Computed values

optB88-vdW run on YHI2 (space group P63/mmc, hexagonal) finished: compression modulus = 29 GPa